Te-site Sb (SbTe) (5-fold site) in FeCr2Te4 in C2/m (substitution level 1/16) was studied in PBEsol, where its ΔE_sub equals 0.29 eV.
Within PET-OMat-S (machine-learned potential), Ga substituting for Sn in Rh3Sn in I4/mmm (1 in 8) is found to have a ΔE_sub of -0.20 eV.
Within HSE06, Zn-site Al (AlZn) (site 1 of 2) in La5Zn3 in P4/mmm (substitution level 1/12) (remark: doubtful: it includes the strain energy of another functional's geometry) is found to have a ΔE_sub of -0.10 eV.
Within SevenNet-0 (machine-learned potential), Ni substituting for Co in TiCo2Al5 in I4/mmm (1 in 8) is found to have a ΔE_sub of -0.16 eV.
C-site B (BC) in Ti6CSb2 in P-62m (substitution level 1/6) was studied in SOGGA (remark: doubtful: it includes the strain energy of another functional's geometry), where its ΔE_sub equals -0.63 eV.
Within PBEsol, Mg-site Au (AuMg) in MgLaSn2 in I-42m (substitution level 1/8) is found to have a ΔE_sub of 0.10 eV.
Cl substituting for Br in Cs2HfBrI5 in I4mm (1 in 4) was studied in PBEsol, where its ΔE_sub equals -0.36 eV.
Ge-site Si (SiGe) in SrMgIrGe2 in I-4m2 (substitution level 1/10) was studied in r²SCAN, where its ΔE_sub equals -0.08 eV.
In substituting for Al (site 1 of 6) in Al2AsSb in Pm (1 in 12) was studied in LDA (remark: doubtful: it includes the strain energy of another functional's geometry), where its ΔE_sub equals 0.45 eV.
Ca-site Nb (NbCa) in Ca2Al2O5 in Ima2 (substitution level 1/8) was studied in HSE06, where its ΔE_sub equals 4.81 eV.
Rh-site Co (CoRh) in BiRhF6 in R-3 (substitution level 1/4) was studied in PBEsol, where its ΔE_sub equals -0.86 eV.
Mo substituting for V in NiVO4 in Imma (1 in 6) was studied in optPBE-vdW (remark: doubtful: it includes the strain energy of another functional's geometry), where its ΔE_sub equals 0.54 eV.
Te-site Bi (BiTe) in Pb2CdSeTe2 in P-3m1 (substitution level 1/8) was studied in SevenNet-0 (machine-learned potential), where its ΔE_sub equals 0.98 eV.
Mo-site Sn (SnMo) in HfZrMoN3 in P63mc (substitution level 1/8) was studied in HSE06, where its ΔE_sub equals 2.66 eV.
Nb-site Ta (TaNb) in Ti2NbRuAl4 in Pmmm (substitution level 1/4) was studied in PBEsol, where its ΔE_sub equals 0.22 eV.
Within r2SCAN+D3(BJ)-ATM, Se-site P (PSe) (5-fold site) in SrLuCuSe3 in Cmcm (substitution level 1/18) is found to have a ΔE_sub of 2.31 eV.
O-site F (FO) (next to 1 Nb and 2 Ru) in RuNbO4 in P-421m (substitution level 1/16) was studied in SevenNet-l3i5 (machine-learned potential), where its ΔE_sub equals -0.54 eV.
Ta-site Au (AuTa) in β-TaNO in P21/c (substitution level 1/8) was studied in N12, where its ΔE_sub equals 10.31 eV.
Within PBEsol, Ag substituting for Au (5-fold site) in Sr2Au3Sn4Ge in C222 (1 in 9) is found to have a ΔE_sub of 0.57 eV.
Within MACE-MPA-0 (machine-learned potential), Bi-site As (AsBi) (12-fold site) in Ba5Bi2O2 in P4/mmm (substitution level 1/8) is found to have a ΔE_sub of 0.12 eV.
Within r2SCAN+SOC, Ga-site Si (SiGa) in ordered Ga0.5Al0.5As in P-3m1 (substitution level 1/9) (remark: doubtful: it includes the strain energy of another functional's geometry) is found to have a ΔE_sub of 0.57 eV.
Within r²SCAN, La substituting for Y (5-fold site) in Y4C5 in Pbam (1 in 16) is found to have a ΔE_sub of 0.49 eV.
Within HSE06, In-site Sn (SnIn) in Pd2InO4 in C2/c (substitution level 1/4) is found to have a ΔE_sub of -0.93 eV.
Within PBEsol, Se substituting for Mg in MgVO3 in Cmcm (1 in 8) is found to have a ΔE_sub of 4.89 eV.